MoO$_5$S (P2$_1$/m) (temperature: 300) was studied in Boltzmann equation in the hybrid HSE06, where its mean relative phonon linewidth at 300 K (HSE06) equals 4.5 % and its relative weight of the Wigner coherence term in κ$_{lat}$ at 300 K (BTE with the HSE06 hybrid functional) equals 15.32 %.